DFT results

## BeGeN2 [Pna21], (010) facet, 14.8 Å slab
DFT (PBEsol) results
ionisation energy: 6.10 eV

## ZnSnBi2 [I-42d], (110) facet, 9.1 Å slab
HSE12s results
ionisation energy: 4.45 eV